We ran ωB97M-V//ωB97X-D3(BJ) on the gas-phase dissociative electron attachment e⁻ + Hf(NH2) → Hf + NH2⁻ (remark: not checked against measurements; an atom's spin-orbit lowering may be too small) and found that its thermochemical threshold energy at 0 K is 3.73 eV.
When the gas-phase dissociative ionization e⁻ + SnMe2Et → SnMeEt + CH3⁺ + 2 e⁻ is calculated with B2GP-PLYP-D3(BJ)//ωB97X-D3(BJ) (remark: not checked against measurements), the thermochemical threshold energy at 0 K is 11.36 eV.
When the gas-phase dissociative electron attachment e⁻ + GaH2(SMe) → GaH(SMe)⁻ + H is calculated with B2GP-PLYP-D3(BJ)//ωB97X-D3(BJ) (remark: not checked against measurements), the thermochemical threshold energy at 0 K is 1.63 eV.
When the gas-phase DEA channel SiF<sub>3</sub>(NiPr<sub>2</sub>) + e⁻ → SiF<sub>3</sub>⁻ + NiPr<sub>2</sub> is calculated with r2SCAN-D4//ωB97X-D3(BJ) (remark: not checked against measurements), the thermochemical threshold energy at 0 K is 2.00 eV.
When the gas-phase dissociative ionization e⁻ + NMe3 → NMe2 + CH3⁺ + 2 e⁻ (parent molecule: trimethylamine) is calculated with PBE0-D3(BJ)//ωB97X-D3(BJ), the thermochemical threshold energy at 0 K is 13.15 eV.
When the gas-phase ion-pair formation e⁻ + SiMe(NMe2)2 → Si(NMe2)2⁺ + CH3⁻ + e⁻ is calculated with PBE0-D3(BJ)//ωB97X-D3(BJ) (remark: not checked against measurements), the thermochemical threshold energy at 0 K is 9.28 eV.
We ran B2GP-PLYP-D3(BJ)//ωB97X-D3(BJ) on the Sn(OH)⁺ + F + 2e⁻ channel in electron ionization of gaseous SnF(OH) (remark: not checked against measurements) and found that its thermochemical threshold energy at 0 K is 11.96 eV.
When the ZnF<sub>2</sub>⁻ + ZnF<sub>2</sub> product channel of electron attachment to [ZnF<sub>2</sub>]2 in the gas phase is calculated with PBE0-D3(BJ)//ωB97X-D3(BJ) (remark: not checked against measurements), the thermochemical threshold energy at 0 K is 0.29 eV.
When the dipolar dissociation (DD) channel e⁻ + BH(PH<sub>3</sub>) → H⁻ + [B(PH<sub>3</sub>)]⁺ + e⁻ (gas phase) is calculated with r2SCAN-D4//ωB97X-D3(BJ) (remark: not checked against measurements), the thermochemical threshold energy at 0 K is 10.64 eV.
When the gas-phase dissociative electron attachment e⁻ + InMe2(NHMe) → InMe2 + NHMe⁻ is calculated with ωB97M-V//ωB97X-D3(BJ) (remark: not checked against measurements), the thermochemical threshold energy at 0 K is 2.56 eV.
We ran PBE0-D3(BJ)//ωB97X-D3(BJ) on the gas-phase dissociative ionization e⁻ + MoH(CO)2 → Mo(CO)2 + H⁺ + 2 e⁻ (remark: not checked against measurements; a ground state's spin is unsure) and found that its thermochemical threshold energy at 0 K is 16.34 eV.
When dissociative electron attachment to gas-phase TeOBr yielding O⁻ and TeBr is calculated with ωB97M-V//ωB97X-D3(BJ) (remark: not checked against measurements), the thermochemical threshold energy at 0 K is 1.91 eV.
We ran ωB97M-V//ωB97X-D3(BJ) on the gas-phase dissociative electron attachment e⁻ + AlMe3(NH3) → AlMe2(NH3)⁻ + CH3 (remark: not checked against measurements) and found that its thermochemical threshold energy at 0 K is 3.47 eV.
We ran r2SCAN-D4//ωB97X-D3(BJ) on the gas-phase dissociative ionization e⁻ + InCl(NEtMe) → InCl + NEtMe⁺ (rearranged) + 2 e⁻ (remark: not checked against measurements) and found that its thermochemical threshold energy at 0 K is 5.92 eV.
We ran PBE0-D3(BJ)//ωB97X-D3(BJ) on the gas-phase dissociative ionization e⁻ + RuBr(CO)4 → Ru(CO)4 + Br⁺ + 2 e⁻ (remark: not checked against measurements) and found that its thermochemical threshold energy at 0 K is 14.17 eV.
When the gas-phase ion-pair formation e⁻ + C2H4 → C2H3⁺ + H⁻ + e⁻ (parent molecule: ethylene) is calculated with PBE0-D3(BJ)//ωB97X-D3(BJ) (remark: not checked against measurements), the thermochemical threshold energy at 0 K is 12.67 eV.
When the gas-phase dissociative ionization e⁻ + Ru(C6H6)(C4H6) → Ru(C6H6)⁺ + 1,3-C4H6 + 2 e⁻ (ligand: butadiene) is calculated with r2SCAN-D4//ωB97X-D3(BJ) (remark: not checked against measurements), the thermochemical threshold energy at 0 K is 9.97 eV.
When the gas-phase ion-pair formation e⁻ + Si(NMe2)2(NEtMe) → Si(NMe2)2⁺ + NEtMe⁻ + e⁻ is calculated with ωB97M-V//ωB97X-D3(BJ) (remark: not checked against measurements), the thermochemical threshold energy at 0 K is 8.85 eV.
When the gas-phase dissociative electron attachment e⁻ + Cu(OH)(Me-amd) → Cu(Me-amd) + OH⁻ (Me-amd: N,N'-dimethylacetamidinato) is calculated with r2SCAN-D4//ωB97X-D3(BJ) (remark: not checked against measurements), the thermochemical threshold energy at 0 K is 1.97 eV.
When the gas-phase dissociative electron attachment e⁻ + MoCp(OH)2 → MoCp(OH) + OH⁻ is calculated with B2GP-PLYP-D3(BJ)//ωB97X-D3(BJ) (remark: not checked against measurements; a ground state's spin is unsure), the thermochemical threshold energy at 0 K is 1.90 eV.
When the gas-phase dissociative electron attachment e⁻ + ScCl2(OMe) → ScCl(OMe)⁻ + Cl is calculated with r2SCAN-D4//ωB97X-D3(BJ) (remark: not checked against measurements), the thermochemical threshold energy at 0 K is 4.36 eV.
We ran ωB97M-V//ωB97X-D3(BJ) on the gas-phase ion-pair formation e⁻ + Ge2 → Ge⁺ + Ge⁻ + e⁻ (parent molecule: digermanium) (remark: not checked against measurements) and found that its thermochemical threshold energy at 0 K is 9.09 eV.
When dissociative electron attachment to gas-phase CFClBr<sub>2</sub> yielding Cl⁻ and CFBr<sub>2</sub> is calculated with r2SCAN-D4//ωB97X-D3(BJ) (remark: not checked against measurements), the thermochemical threshold energy at 0 K is -0.55 eV.
When the gas-phase dissociative ionization e⁻ + Rh(acac)(C4H6) → Rh(acac) + 1,3-C4H6⁺ + 2 e⁻ (acac: acetylacetonato, ligand: butadiene) is calculated with ωB97M-V//ωB97X-D3(BJ) (remark: not checked against measurements; a ground state's spin is unsure; spin-contaminated), the thermochemical threshold energy at 0 K is 11.62 eV.